CoPtNi2Si4 (Amm2), ordered Amm2 structure with 50% unlike-atom pairs by HISS (remark: doubtful: it includes the strain energy of another functional's geometry) => energy relative to the I4mm order with 100% unlike pairs -26.00 meV/atom